compound  space group  functional  net magnetic moment μ [μ_B/atom]
β-N$_{4}$Si$_{3}$  -  HSE06  0.0
Bi$_{8}$Cu$_{3}$La$_{4}$  P-42m  r²SCAN  0.0
Cu$_{2}$K$_{2}$S$_{4}$Th  C2/m  r2SCAN+rVV10  0.0
Ba$_{5}$In$_{2}$Sb$_{6}$  Pbam  r2SCAN+rVV10  0.0
Al$_{3}$Fe$_{7}$  R-3m  r²SCAN  1.7
CaGa$_{2}$Li$_{4}$  P4$_{2}$/mnm  r²SCAN  0.0
Mg$_{2}$O$_{4}$Si  Fd-3m  r2SCAN+U  0.0
HfMo$_{4}$Zr  F-43m  r²SCAN  0.0
Au3Ta7O19  P63/m  r2SCAN+rVV10  0.0
BaSr2Ag4  Immm  r²SCAN  0.0
GeZr$_{2}$  I4/mcm  PBEsol  0.0
FeSe$_{3}$Ta  P2$_{1}$/m  r2SCAN+rVV10  0.0
V$_{4}$C$_{3}$H  R-3m  r²SCAN  0.0
Ca$_{5}$CuPb$_{3}$  P6$_{3}$/mcm  PBEsol  0.0
Al$_{2}$Cd$_{9}$La  I4$_{1}$/amd  r²SCAN  0.0
Cu$_{4}$HfTe$_{4}$  I-42m  r2SCAN+rVV10  0.0